compound  case  functional  remark  result
amorphous In-Ga-Zn oxide (In:Ga:Zn = 10:1:1)  O atom (bonded to 3 In; 3.22 Å from the defect) at an O vacancy holding one H (charge -1; as H on metal; the missing O was bonded to 2 In and 1 Ga; nearest metals Ga at 2.0 Å, In at 2.7 Å, In at 3.0 Å, In at 3.1 Å and In at 3.4 Å)  LAK on r2SCAN geometries  such values missed their lab check; a learned potential made the glass; it may ionize in a larger cell; metals trap two of the electrons, and in HSE06 such forms are almost never as stable as charge +1; includes a lasting rearrangement of the glass  C_Q(¹⁷O) 3.67 MHz
amorphous In-Ga-Zn-O (In:Ga:Zn = 2:1:2)  O atom (bonded to 2 In and 1 Zn; 2.40 Å from the defect) at an O vacancy (charge +2; the missing O was bonded to 2 In, 1 Ga and 1 Zn; nearest metals Zn at 1.9 Å, Ga at 2.0 Å, In at 2.4 Å, In at 2.6 Å and Ga at 3.3 Å)  HSE06 on r2SCAN geometries  such values missed their lab check; a learned potential made the glass  C_Q(¹⁷O) -5.55 MHz
amorphous InGaZnO4 of low density (5.24 g/cm³)  O atom (bonded to 2 Ga and 1 Zn; 3.03 Å from the defect) at an O vacancy holding one H (charge +1; as H on metal; the missing O was bonded to 2 Ga and 1 Zn; nearest metals Ga at 1.7 Å, Ga at 1.8 Å, Zn at 3.4 Å, Ga at 3.9 Å and In at 3.9 Å)  LAK on r2SCAN geometries  such values missed their lab check; a learned potential made the glass  C_Q(¹⁷O) 4.47 MHz
amorphous In-Ga-Zn-O (In:Ga:Zn = 2:1:3)  O atom (bonded to 2 In and 1 Ga at 1.84 to 2.28 Å), melt-quench model no. 2, without defects  HSE06 on r2SCAN geometries  such values missed their lab check; a learned potential made the glass; the sign means little, as η is near 1  C_Q(¹⁷O) -4.12 MHz
amorphous In-Ga-Zn oxide (In:Ga:Zn = 3:1:2)  O atom (bonded to 3 In and 1 Ga at 1.87 to 2.49 Å), defect-free, quenched sample 4  r2SCAN meta-GGA  such values missed their lab check; a learned potential made the glass  C_Q(¹⁷O) -3.23 MHz; asymmetry η_Q of the quadrupole coupling tensor 0.34
amorphous In-Zn-O with In:Zn = 1:3  O atom (bonded to 4 Zn; 3.19 Å from the defect) at interstitial H (charge -1; as a hydroxyl; nearest metals Zn at 2.2 Å, In at 2.4 Å, Zn at 2.5 Å, In at 2.6 Å and Zn at 2.6 Å)  LAK on r2SCAN geometries  such values missed their lab check; a learned potential made the glass; it may ionize in a larger cell; metals trap two of the electrons, and in HSE06 such forms are almost never as stable as charge +1; includes a lasting rearrangement of the glass  C_Q(¹⁷O) 3.64 MHz
amorphous In-Ga-O with In:Ga = 1:5  O atom (bonded to 1 In and 2 Ga; 2.70 Å from the defect) at an O vacancy (charge 0; the missing O was bonded to 3 Ga; nearest metals Ga at 1.5 Å, Ga at 1.6 Å, Ga at 2.2 Å, Ga at 3.5 Å and Ga at 3.9 Å)  HSE06 on r2SCAN geometries  such values missed their lab check; a learned potential made the glass  C_Q(¹⁷O) 5.90 MHz
amorphous In-Zn oxide (In:Zn = 2:1)  O atom (bonded to 3 In; 2.72 Å from the defect) at an O vacancy holding two H (charge +2; as one H on metal and a hydroxyl; the missing O was bonded to 4 In; nearest metals In at 2.1 Å, In at 2.2 Å, In at 2.7 Å, In at 3.1 Å and In at 3.5 Å)  HSE06 on r2SCAN geometries  such values missed their lab check; a learned potential made the glass  C_Q(¹⁷O) 4.89 MHz
amorphous In-Ga-Zn-O (In:Ga:Zn = 3:1:1)  O atom (bonded to 3 In and 1 Zn at 1.97 to 2.30 Å), melt-quench model no. 3, without defects  LAK on r2SCAN geometries  such values missed their lab check; a learned potential made the glass  C_Q(¹⁷O) 2.35 MHz
amorphous In-Ga-Zn-O (In:Ga:Zn = 4:1:1)  O atom (bonded to 3 In; 3.93 Å from the defect) at interstitial H (charge +1; as a hydroxyl; nearest metals In at 2.7 Å, In at 2.7 Å, In at 2.8 Å, In at 3.0 Å and In at 3.1 Å)  r2SCAN meta-GGA  such values missed their lab check; a learned potential made the glass; the structure isn't a minimum in HSE06; includes a lasting rearrangement of the glass  C_Q(¹⁷O) 5.54 MHz; asymmetry η_Q of the quadrupole coupling tensor 0.29
amorphous In-Ga-Zn oxide (In:Ga:Zn = 1:3:6)  O atom (bonded to 1 Ga and 3 Zn; 2.54 Å from the defect) at interstitial H (charge +1; as a hydroxyl; nearest metals Ga at 2.4 Å, Zn at 2.4 Å, Zn at 2.6 Å, Ga at 3.2 Å and Zn at 3.4 Å)  HSE06 on r2SCAN geometries  such values missed their lab check; a learned potential made the glass; the sign means little, as η is near 1  C_Q(¹⁷O) 3.59 MHz
amorphous In-Ga-Zn-O (In:Ga:Zn = 2:1:1)  O atom (bonded to 2 In, 1 Ga and 1 Zn; 3.36 Å from the defect) at interstitial H (charge -1; as H on metal; nearest metals In at 1.8 Å, In at 2.3 Å, Zn at 2.4 Å, Zn at 3.0 Å and Zn at 3.1 Å)  HSE06 on r2SCAN geometries  such values missed their lab check; a learned potential made the glass; usually not the lowest form at this charge; the sign means little, as η is near 1  C_Q(¹⁷O) -1.43 MHz
amorphous In-Ga-Zn-O (In:Ga:Zn = 1:3:2)  O atom (bonded to 2 Ga and 1 Zn; 2.93 Å from the defect) at an O vacancy (charge +2; the missing O was bonded to 2 Ga and 1 Zn; nearest metals Ga at 2.3 Å, Zn at 2.7 Å, Ga at 3.2 Å, Ga at 3.4 Å and Zn at 3.5 Å)  r2SCAN meta-GGA  such values missed their lab check; a learned potential made the glass  C_Q(¹⁷O) 5.47 MHz; asymmetry η_Q of the quadrupole coupling tensor 0.34
amorphous In-Ga-O with In:Ga = 3:1  O atom (bonded to 2 In and 1 Ga; 2.76 Å from the defect) at an O vacancy holding two H (charge +2; as one H on metal and a hydroxyl; the missing O was bonded to 1 In and 2 Ga; nearest metals Ga at 1.7 Å, Ga at 2.2 Å, In at 2.4 Å, In at 3.2 Å and Ga at 3.4 Å)  r2SCAN meta-GGA  such values missed their lab check; a learned potential made the glass; includes a lasting rearrangement of the glass  C_Q(¹⁷O) 4.69 MHz; asymmetry η_Q of the quadrupole coupling tensor 0.65
non-crystalline Ga₂O₃  O atom (bonded to 3 Ga; 3.15 Å from the defect) at an O vacancy (charge 0; the missing O was bonded to 3 Ga; nearest metals Ga at 1.1 Å, Ga at 1.7 Å, Ga at 2.6 Å, Ga at 3.1 Å and Ga at 3.5 Å)  r2SCAN meta-GGA  such values missed their lab check; a learned potential made the glass  C_Q(¹⁷O) 6.15 MHz; asymmetry η_Q of the quadrupole coupling tensor 0.42
amorphous In-Ga-Zn-O (In:Ga:Zn = 5:1:3)  O atom (bonded to 3 In and 1 Zn; 2.76 Å from the defect) at interstitial H (charge +1; as a hydroxyl; nearest metals Zn at 2.4 Å, In at 2.7 Å, In at 2.9 Å, In at 2.9 Å and In at 2.9 Å)  r2SCAN meta-GGA  such values missed their lab check; a learned potential made the glass; includes a lasting rearrangement of the glass  C_Q(¹⁷O) 3.21 MHz; asymmetry η_Q of the quadrupole coupling tensor 0.66
amorphous Ga-Zn oxide (Ga:Zn = 2:1)  O atom (bonded to 2 Ga and 1 Zn; 3.70 Å from the defect) at interstitial H (charge -1; as H on metal; nearest metals Ga at 1.7 Å, Ga at 1.8 Å, Ga at 3.2 Å, Ga at 3.3 Å and Ga at 3.6 Å)  LAK on r2SCAN geometries  such values missed their lab check; a learned potential made the glass; usually not the lowest form at this charge; includes a lasting rearrangement of the glass  C_Q(¹⁷O) 4.86 MHz
amorphous In-Ga-Zn-O (In:Ga:Zn = 3:2:1)  O atom (bonded to 3 In and 1 Ga; 2.58 Å from the defect) (the higher in coupling of 2 such) at an O vacancy holding one H (charge +1; as H on metal; the missing O was bonded to 2 In and 2 Ga; nearest metals Ga at 2.1 Å, In at 2.2 Å, In at 2.2 Å, Ga at 2.4 Å and In at 3.5 Å)  HSE06 on r2SCAN geometries  such values missed their lab check; a learned potential made the glass  C_Q(¹⁷O) 3.02 MHz
amorphous In-Ga-Zn-O (In:Ga:Zn = 5:1:6)  O atom (neighbours Zn at 2.06 Å (which has 4 O), In at 2.09 Å (4 O), In at 2.12 Å (5 O); 2.04 Å from the defect) at an O vacancy (charge +2; the missing O was bonded to 4 In; nearest metals In at 1.8 Å, In at 2.2 Å, In at 2.2 Å, In at 2.8 Å and In at 3.6 Å)  r2SCAN meta-GGA  such values missed their lab check; a learned potential made the glass; includes a lasting rearrangement of the glass  C_Q(¹⁷O) 5.41 MHz; asymmetry η_Q of the quadrupole coupling tensor 0.36
amorphous In-Ga-Zn oxide (In:Ga:Zn = 1:1:4)  O atom (bonded to 1 In, 1 Ga and 2 Zn; 3.19 Å from the defect) at an O vacancy (charge +2; the missing O was bonded to 2 Ga and 1 Zn; nearest metals Zn at 2.6 Å, Ga at 3.0 Å, Zn at 3.1 Å, Ga at 3.1 Å and In at 3.1 Å)  HSE06 on r2SCAN geometries  such values missed their lab check; a learned potential made the glass; includes a lasting rearrangement of the glass  C_Q(¹⁷O) 1.35 MHz
amorphous In-Ga-Zn-O (In:Ga:Zn = 4:2:3)  O atom (bonded to 1 In, 1 Ga and 1 Zn; 3.19 Å from the defect) at an O vacancy holding one H (charge +1; as H on metal; the missing O was bonded to 2 In and 1 Zn; nearest metals In at 2.0 Å, Zn at 2.1 Å, In at 2.1 Å, Ga at 3.5 Å and In at 3.5 Å)  r2SCAN meta-GGA  such values missed their lab check; a learned potential made the glass  C_Q(¹⁷O) 4.17 MHz; asymmetry η_Q of the quadrupole coupling tensor 0.85
amorphous In-Zn-O with In:Zn = 5:1  O atom (bonded to 3 In; 2.94 Å from the defect) at interstitial H (charge -1; as a hydroxyl; nearest metals In at 2.5 Å, In at 2.6 Å, In at 2.6 Å, In at 2.7 Å and In at 3.0 Å)  r2SCAN meta-GGA  such values missed their lab check; a learned potential made the glass; it may ionize in a larger cell; metals trap two of the electrons, and in HSE06 such forms are almost never as stable as charge +1; includes a lasting rearrangement of the glass  C_Q(¹⁷O) 5.06 MHz; asymmetry η_Q of the quadrupole coupling tensor 0.18
non-crystalline In₂O₃  O atom (bonded to 3 In; 3.48 Å from the defect) at interstitial H (charge +1; as a hydroxyl; nearest metals In at 2.6 Å, In at 2.6 Å, In at 2.8 Å, In at 2.8 Å and In at 3.5 Å)  LAK on r2SCAN geometries  such values missed their lab check; a learned potential made the glass  C_Q(¹⁷O) 4.55 MHz
amorphous In-Ga-Zn-O (In:Ga:Zn = 1:1:2)  O atom (bonded to 1 In and 2 Ga at 1.83 to 2.21 Å), melt-quench model no. 1, without defects  r2SCAN meta-GGA  such values missed their lab check; a learned potential made the glass  C_Q(¹⁷O) 5.76 MHz; asymmetry η_Q of the quadrupole coupling tensor 0.54